First-principles data

- B3-type Al0.83Sc0.17N with Ga at 33.3% cation-site occupancy, stress-free, one quasi-random Al24Ga16Sc8N48 cell: HSE06 on r2SCAN+rVV10 geometries (remark: not checked against measurements) energy above the wurtzite phase 61.9 meV per formula unit
- rock salt GaN with Sc on 33.3% of the cation sites, stress-free, one quasi-random Ga32Sc16N48 cell: r2SCAN+rVV10 (remark: this method missed its lab check) energy above the wurtzite phase 364.4 meV per formula unit
- cubic rocksalt (B1) GaN with 25% yttrium substitution on the cation sublattice, stress-free, one quasi-random Ga36Y12N48 cell: LDA (remark: the same calculation in r2SCAN+rVV10 missed its lab check) energy above the wurtzite phase 488.5 meV per formula unit
- NaCl-type AlN with 25% Mg and 8.33% Mo substitution on the cation sublattice, stress-free, one quasi-random Al32Mg12Mo4N48 cell: LDA (remark: the same calculation in r2SCAN+rVV10 missed its lab check) energy above the wurtzite phase -15.0 meV per formula unit
- AlN with dual cation substitution by Zn (25%) and W (8.33%) in the layered-hexagonal (h-BN-type) phase, layers held planar, stress-free, one quasi-random Al32Zn12W4N48 cell: HSE06 on r2SCAN+rVV10 geometries (remark: not checked against measurements; a structure wasn't relaxed in its final electronic state; an electronic state is unsure; a structure has almost no gap, so the k-mesh may be too coarse) energy above the wurtzite phase 217.0 meV per formula unit
- NaCl-type AlN with 16.7% Ca and 16.7% Zr substitution on the cation sublattice, stress-free, one quasi-random Al32Ca8Zr8N48 cell: HSE06 on r2SCAN+rVV10 geometries (remark: the same calculation in r2SCAN+rVV10 missed its lab check) energy above the wurtzite phase 234.1 meV per formula unit
- ZnO with dual cation substitution by Na (25%) and Ga (25%) in the layered-hexagonal (h-BN-type) phase, layers held planar, stress-free, one quasi-random Zn24Na12Ga12O48 cell: PBEsol (remark: not checked against measurements) energy above the wurtzite phase 55.3 meV per formula unit
- ZB ZnO containing 4.17% sodium and 4.17% scandium (cation basis), stress-free, one quasi-random Zn44Na2Sc2O48 cell: HSE06 on r2SCAN+rVV10 geometries (remark: not checked against measurements) energy above the wurtzite phase 36.4 meV per formula unit